Computed values

Formula; Space group; Method; Remark; Result
BaGaPaO5; C2/c; HSE06; -; "calculated Eg^dir 5.32 eV; calculated band gap with SOC 5.01 eV; calculated minimum direct band gap with spin-orbit coupling 5.03 eV"
PrSi2P6; Cmc21; HSE06; 4f levels left out; calculated Eg^dir 1.46 eV
Cs3As; P63cm; HSE06; -; "calculated Eg^dir 0.71 eV; calculated band gap with SOC 0.65 eV"
AcMnO4; I4_1/amd; HSE06; -; "calculated Eg^dir 3.13 eV; calculated band gap with SOC 2.99 eV"
Rb2TiHF7; P2_1/m; HSE06; -; "calculated Eg^dir 7.23 eV; calculated band gap with SOC 7.22 eV"
CsKNa2Te2; P4mm; r2SCAN+rVV10; -; "calculated Eg^dir 2.51 eV; calculated band gap with SOC 2.21 eV"
Pb3CdSe4; R-3m; HSE06; -; "calculated Eg^dir 0.89 eV; calculated band gap with SOC 0.46 eV; calculated minimum direct band gap with spin-orbit coupling 0.46 eV"
Sr6Ir(CN2)2N3; P2_12_12; HSE06; -; calculated Eg^dir 1.71 eV